At the r2SCAN+rVV10 level, ordered Hg0.75Zn0.25F [P21/c, No. 14] shows a B0 of 60 GPa.
At the r2SCAN+U+rVV10 level, the (101) surface of NaCu2O4 [I41/a] shows an E_surf of 0.6 J/m².
At the r²SCAN level, HfMnAs [Pnma, No. 62] shows an elongation of the crystal's equilibrium form of 1.05, a flatness of the equilibrium crystal shape of 1.05, a relative area of the most exposed facet family in the Wulff construction of 34 %, a weighted surface energy of the Wulff shape of 1.52 J/m², a formation energy at a particle size of 5 nm of -0.570 eV per atom and a Wulff shape sphericity Ψ of 0.94.
According to r2SCAN+rVV10, Al7Cr3Te14 [P3] (remark: the magnetic order is undecided) has a highest magnetic moment on any atom of 3.61 μ_B, a magnetic polarization J of 0.18 T, a magnitude of the spin polarisation of the Fermi-level density of states of 100 % and an E(lowest non-FM order) − E(FM) of 1 meV per magnetic atom.